Compound, Symmetry, System, Theory, Result
monoclinic ordered BiBr0.5I2.5, "Cm, #8", "neutral Br-on-I antisite defect (site 1 of 3), 24 atoms per supercell", HSE06@PBE, theoretical max. energy gap near EF 3.138 eV; theoretical HOMO-LUMO energy gap ΔEHL 3.138 eV
monoclinic IrCo6 intermetallic, "C2/m, #12", -, MACE-MPA-0 (machine-learned potential), formation energy per atom 0.0 eV atom⁻¹